Simulation summary

1. G-lanthanum pyrosilicate, neutral oxygen vacancy: DFT (r2SCAN) change of the net moment by a vacancy 0.00 μB
2. Al2Te2Se (Imm2), neutral Se vacancy: r²SCAN+rVV10 change of the net moment by a vacancy 0.00 μB